First-principles data

## hydroxylated w-ZnO(0001) with a bridging OH coverage of 5.6 nm⁻², O atom (in CHO; bonded to C, and to Zn of the surface) of reacted HCOOH (split into OH (on Zn) and CHO (on O and Zn)), adsorbate coverage of 0.92 per nm²
r2SCAN ΔSCF on r2SCAN+rVV10 geometries results
remark: the slab has an unscreened polarization field; other products may be lower
final-state contribution to the O 1s core-level shift relative to the substrate peak: 1.32 eV